DFT results

crystal	space group	system	functional	remark	result
Au₂Cu	I4/mmm	-	OFR2	-	electronic density of states near the Fermi level (within about 0.2 eV) 0.272 states/eV per atom; average v_F 10.49 10⁵ m/s
TiPdSi	P-62m	(10-10) surface, 3.7 Å film	r2SCAN	-	electronic density of states near the Fermi level (within about 0.2 eV) 1.119 states/eV per atom
AgPd₈	-	(100) film, about 8 Å thick ({110} on the underlying cubic axes)	LDA	-	electronic density of states near the Fermi level (within about 0.2 eV) 1.930 states/eV per atom
AgAuSn (110)	F-43m	11.3 Å film	mBEEF	doubtful	electronic density of states near the Fermi level (within about 0.2 eV) 0.459 states/eV per atom
SmOBr	P4/nmm	(100) surface, 5.8 Å film	PBEsol	-	electronic density of states near the Fermi level (within about 0.2 eV) 2.449 states/eV per atom; spin polarisation in the vicinity of the Fermi level 100 %; maximum atom-resolved spin moment 5.034 μB
As₂In₂Mg	-	(10-10) film, about 10 Å thick (on the ordered crystal's own axes)	HSE06	doubtful	electronic density of states near the Fermi level (within about 0.2 eV) 0.486 states/eV per atom
YZrBi	P4/nmm	(100) surface, 10.8 Å film	rev-vdW-DF2	-	electronic density of states near the Fermi level (within about 0.2 eV) 1.044 states/eV per atom
Bi₂La₃Te (010)	Immm	9.8 Å film	r²SCAN+D3(BJ)-ATM+SOC	doubtful	electronic density of states near the Fermi level (within about 0.2 eV) 0.361 states/eV per atom
CoMoNb₂ (110)	Fm-3m	4.4 Å film	HSE06	-	electronic density of states near the Fermi level (within about 0.2 eV) 0.617 states/eV per atom; spin polarisation in the vicinity of the Fermi level 35.00 %; maximum atom-resolved spin moment 1.780 μB
LaTa2Ru3	P4/mmm	(110) surface, 6.6 Å film	r2SCAN	-	electronic density of states near the Fermi level (within about 0.2 eV) 1.098 states/eV per atom
Nb3Ru	Immm	(010) surface, 9.0 Å film	r2SCAN	-	electronic density of states near the Fermi level (within about 0.2 eV) 0.816 states/eV per atom
NbPTa₂ (010)	Cmcm	14.4 Å film	r²SCAN+SOC	-	electronic density of states near the Fermi level (within about 0.2 eV) 0.633 states/eV per atom
Ga₂Mg₄Sr	Cmmm	-	HSE06	-	electronic density of states near the Fermi level (within about 0.2 eV) 0.358 states/eV per atom
Co₄Ga₅Mn (110)	P4/mmm	7.9 Å film	LDA	-	electronic density of states near the Fermi level (within about 0.2 eV) 0.853 states/eV per atom; spin polarisation in the vicinity of the Fermi level -2.87 %; maximum atom-resolved spin moment 3.126 μB
NO₂Zr₈	-	(10-10) film, about 12 Å thick (on the ordered crystal's own axes)	TM	-	electronic density of states near the Fermi level (within about 0.2 eV) 0.930 states/eV per atom
GeSbTe₃	P2₁/m	-	r2SCAN	doubtful	electronic density of states near the Fermi level (within about 0.2 eV) 0.530 states/eV per atom
AlFeIrNb	F-43m	-	PBEsol	-	electronic density of states near the Fermi level (within about 0.2 eV) 0.498 states/eV per atom; average v_F 2.888 10⁵ m/s; spin polarisation in the vicinity of the Fermi level 86.99 %; isotropic shear modulus μ (Hill approximation) 66.25 GPa; aggregate Young's modulus Y (VRH) 181.6 GPa; second-order elastic constant C11 276.4 GPa
AuNb₃ (110)	P4/mmm	11.9 Å film	HSE06	-	electronic density of states near the Fermi level (within about 0.2 eV) 0.651 states/eV per atom
Ag₂BaPd (11-20)	R-3m	4.6 Å film	HSE06	-	electronic density of states near the Fermi level (within about 0.2 eV) 0.373 states/eV per atom
Sc2AlSi2	P4/mbm	(100) surface, 9.8 Å film	PBEsol	doubtful	electronic density of states near the Fermi level (within about 0.2 eV) 0.642 states/eV per atom
Ga₂IrZr (110)	Cmcm	7.7 Å film	r2SCAN	-	electronic density of states near the Fermi level (within about 0.2 eV) 0.471 states/eV per atom
As₂Au₄Ba (100)	C2/m	12.0 Å film	HSE06	-	electronic density of states near the Fermi level (within about 0.2 eV) 0.096 states/eV per atom
S₈Sn₃Ta	C2/m	sheet, 2 layers	r²SCAN+D3(BJ)	-	electronic density of states near the Fermi level (within about 0.2 eV) 0.142 states/eV per atom
Au₂BaMg₅	Immm	-	r2SCAN	-	electronic density of states near the Fermi level (within about 0.2 eV) 0.553 states/eV per atom
Ni₂P₂Sr (100)	I4/mmm	11.7 Å film	PBEsol	-	electronic density of states near the Fermi level (within about 0.2 eV) 0.719 states/eV per atom
Sc2InS	R-3m	(11-20) surface, 5.3 Å film	HSE06	-	electronic density of states near the Fermi level (within about 0.2 eV) 0.564 states/eV per atom
IrPZr₂ (001)	P2₁/m	7.1 Å film	r²SCAN+SOC	-	electronic density of states near the Fermi level (within about 0.2 eV) 0.456 states/eV per atom
NiP₃Si₂	Imm2	-	r²SCAN+rVV10	-	electronic density of states near the Fermi level (within about 0.2 eV) 0.220 states/eV per atom
BiCoZr₃ (100)	P2₁/m	13.5 Å film	MS-B86bl	-	electronic density of states near the Fermi level (within about 0.2 eV) 0.943 states/eV per atom
RhSrZn (100)	P4/nmm	4.5 Å film	HSE03	doubtful	electronic density of states near the Fermi level (within about 0.2 eV) 0.467 states/eV per atom
TaPt4	I4/m	-	HSE06	-	electronic density of states near the Fermi level (within about 0.2 eV) 0.750 states/eV per atom
AgSb₅Sn₄	I4/mmm	-	SOGGA	-	electronic density of states near the Fermi level (within about 0.2 eV) 0.534 states/eV per atom